With rev-vdW-DF2, we obtain for a Cl dopant on a Se site (Cl_Se) (site 1 of 3) in trigonal MoNbSe3Te in P3m1, no. 156 (on 1 of 12 sublattice sites) (remark: doubtful: the cells may differ in a second way, such as a distortion that only some of them made, so their differences needn't come from the stated change) a substitution energy of 0.37 eV.

With PET-OMat-S (machine-learned potential), we obtain for a B substitutional (B_Sn) in alpha-elemental tin in Fd-3m, no. 227 (on 1 of 32 sublattice sites) a substitution energy of 1.55 eV.